DFT results

Task: estimate the GGA-PBEsol result for Zn at the Σ3 (111)[1-10] symmetric tilt grain boundary in fcc Cu (one solute atom per 0.66 nm²) (remark: the same calculation in r2SCAN missed its lab check).
Answer: segregation energy from a substitutional site in bulk Cu (negative if bound) (most stable site) -0.01 eV